GeBiSbTe4, sheet by MS2 => electron affinity 4.24 eV